Simulation summary

* SnS-type SnGeSSe monolayer in which Ge and S sit on the upper side and Sn and Se on the lower side, transition state of coherent polarization reversal at fixed lattice: r2SCAN+rVV10 (remark: not checked against measurements) Sn–S separation, Sn with coordination 5 2.52 Å, minimum bond length d(Sn–Se) for Sn in 5-fold coordination 2.81 Å, maximum Sn-Se distance for Sn with 5 neighbors 3.24 Å, Ge–Se separation, Ge with coordination 5 2.46 Å, minimum bond length d(Ge–S) for Ge in 5-fold coordination 2.66 Å, maximum Ge-S distance for Ge with 5 neighbors 3.44 Å